Computed values

With r2SCAN, we obtain for a V_O–H pair near the monoclinic HfO2(001)/amorphous SiO2 heterointerface (distance to interface 1 = 0.7 Å, in m-HfO2) (remark: one site in one model; includes a wider rearrangement of the stack; its rebonding leaves an atom further out short of a bond; the same calculation in HSE06 missed its lab check) a height of the +1/-1 charge-state transition level above the valence band maximum of monoclinic HfO2 of 3.91 eV.